DFT results

| Compound | Space group | System | Theory | ΔEf [eV] |
|---|---|---|---|---|
| W2TaTi2N5 | P3m1, #156 | W(Ti)[0] (site 2 of 2), 40-atom host supercell, chemical potentials taken from the elemental phases | DFT-r2SCAN | 1.79 |